Simulation summary

formula & space group & system & theory & result \\
\hline
TiPt$_{2}$S$_{5}$Se & No. 156 & - & HSE06+D3(BJ) & theoretical direct band gap 0.617 eV \\
Al$_{4}$P$_{3}$As & No. 121 & +1.2% uniaxial strain parallel to [001] & r2SCAN meta-GGA & minimum optical phonon frequency ω$_{min}$ at the Γ point (imaginary modes negative) 137.2 cm^-1; mean κ$_{lat}$ (T = 300 K) 50.34 W m⁻¹ K⁻¹; κ$_{lat}$ ⊥ c at room temperature 51.30 W m⁻¹ K⁻¹; κ$_{ph}$ ∥ c at room temperature 48.41 W m⁻¹ K⁻¹; average κ$_{L}$ at room temperature (isotopically pure) 50.34 W m⁻¹ K⁻¹ \\